1. TiSi2 (Fddd), Mg on Ti's site at the stacking fault on (001), with a shift of 1/4[110], axes b < a < c: r²SCAN (remark: not checked against measurements) ΔE_seg (site adjacent to the fault plane, nearest position, negative = segregation favored) -0.159 eV
2. Rh (Fm-3m, No. 225), Cd on Rh's site at the top of the slip by 1/6[11-2] on (111): r²SCAN (remark: not checked against measurements) ΔE_seg (site adjacent to the fault plane, nearest position, negative = segregation favored) -0.203 eV, change in fault energy per 1% of sites, estimated for a dilute random solid solution -9.1 mJ/m²
3. CdTe (F-43m, No. 216), interstitial H at the intrinsic stacking fault on (111), q = +1: r²SCAN (remark: not checked against measurements) minimum segregation energy over sites in the planar fault, for the side of the polar fault on which the defect has the lower energy, negative if bound to the fault -0.023 eV
4. Nb (Im-3m), Ru on Nb's site at the coherent twin boundary on (112), after sliding sideways from the ideal structure: RPBE on r²SCAN geometries (remark: not checked against measurements) ΔE_seg (site adjacent to the fault plane, nearest position, negative = segregation favored) 0.179 eV, segregation energy at the lowest-energy site near the fault (negative = bound) 0.090 eV
5. SiC (P6_3mc, No. 186), In on Si's site at the stacking fault (4,1) on (0001), 4H polytype, Zhdanov notation read towards the Si face, charge state -1: r²SCAN (VASP) (remark: not checked against measurements; uncertain by about 0.005 eV from the potential step across the fault) segregation energy (on the site nearest the fault plane, negative if bound, from the bulk's hexagonal site, from the side of the polar fault on which the guest's energy is lower) 0.027 eV, segregation energy (on the lowest site near the fault, negative if bound, from the bulk's hexagonal site, from the side of the polar fault on which the guest's energy is lower) -0.069 eV
6. Ru (P6_3/mmc, No. 194), Co on Ru's site at the top of the slip by 1/3[1-100] on (0001): RPBE on r²SCAN geometries (remark: not checked against measurements; the reference site may not be converged; this method finds another magnetic state) ΔE_seg (site adjacent to the fault plane, nearest position, negative = segregation favored) -0.156 eV
7. Cu (Fm-3m), Co on Cu's site at the intrinsic stacking fault on (111): PBEsol on r²SCAN geometries (remark: not checked against measurements) ΔE_seg (site adjacent to the fault plane, nearest position, negative = segregation favored) 0.048 eV, segregation energy at the lowest-energy site near the fault (negative = bound) -0.009 eV
8. substitutional Ge at the Si site 3.0 Å below the Co/Si-terminated CoSi(100) surface: rev-vdW-DF2 (remark: this method missed its lab check on pure metals) solute segregation energy (zero at the corresponding site 4.4 Å deep, negative where this site is more stable) -0.03 eV
9. InN (P63mc), Al on In's site at the I2 stacking fault on (0001), charge 0: PBEsol on r²SCAN geometries (remark: not checked against measurements) ΔE_seg (site adjacent to the fault plane, nearest position, negative = segregation favored) 0.024 eV, segregation energy at the lowest-energy site near the fault (negative = bound) 0.001 eV
10. single Sn-for-Ni substitution 0.3 Å under the mixed Ni–Si termination of NiSi(111), b < a < c setting, Sn relaxes off-site: BEEF-vdW on rescaled rev-vdW-DF2 geometries (remark: the same calculation in rev-vdW-DF2 missed its lab check on pure metals; metastable, as the impurity lies lower away from the site; reference state: metastable, as a structure with a displaced host atom lies over 1 eV lower) solute segregation energy (zero at the corresponding site 4.0 Å deep, negative where this site is more stable) -3.11 eV
11. GaAs (F-43m, No. 216), C on As's site at the intrinsic stacking fault on (111), q = -1: PBEsol on rescaled r²SCAN geometries (VASP) (remark: not checked against measurements; uncertain by about 0.005 eV from the potential step across the fault) dopant segregation energy at the site closest to the fault plane, taken from the side of the polar fault with the lower dopant energy, negative values meaning segregation is favored 0.056 eV, dopant segregation energy at the most favorable site near the fault, taken from the side of the polar fault with the lower dopant energy, negative values meaning segregation is favored 0.015 eV
12. GaN (P6_3mc, No. 186), S on N's site at the I2 stacking fault on (0001), q = +1: PBEsol on r²SCAN geometries (remark: not checked against measurements) dopant segregation energy at the site closest to the fault plane, taken from the side of the polar fault with the lower dopant energy, negative values meaning segregation is favored 0.029 eV, dopant segregation energy at the most favorable site near the fault, taken from the side of the polar fault with the lower dopant energy, negative values meaning segregation is favored -0.006 eV